DFT results

Calculations on cubic BaZrO3 (Pm-3m) with r²SCAN+rVV10 yield a CBM effective mass of 0.55 mₑ.

With r²SCAN, we obtain for Zn2P2S6 (C2/m) a CBM effective mass of 0.35 mₑ.

With r²SCAN, we obtain for Ba$_2$O$_5$Te (P4/mmm, #123) a CBM effective mass of 0.49 mₑ.

Calculations on In3ICl2 (Cmcm) with r²SCAN+rVV10 yield a CBM effective mass of 0.49 mₑ.